DFT results

Calculations on an As vacancy near the Al2O3/cation-terminated In0.5Ga0.5As(001) interface (2.0 Å deep in In0.5Ga0.5As, from interface 1 at its cation-terminated top (001) face bordering Al2O3) with r2SCAN (remark: one site in one model; one charge is only metastable; includes a wider rearrangement of the stack; the same calculation in HSE06 missed its lab check) yield a transition level above valence band of In0.5Ga0.5As (-1/-3) of 1.24 eV and a transition level above valence band of In0.5Ga0.5As (-2/-3) of 0.96 eV.